* Nb₂V₄O₉ (space group P-3c1): r²SCAN+U ρ 5.40 g/cc, energy above the convex hull of competing phases 31 meV atom⁻¹